DFT results

rev-vdW-DF2 gives the reaction MoO2F2* + Al* → MoO2F* + AlF* on the Mo(110) surface a TS Mo···F distance (bond cleavage) of 1.95 Å, a F-Al separation at the saddle point for the nascent bond of 2.73 Å, a transition-state imaginary-mode wavenumber with immobile slab atoms, sign dropped of 94 cm^-1, a net QTAIM charge on the adsorbate in the transition state of -1.52 e and a ZPE difference between transition state and initial state of 0.00 eV.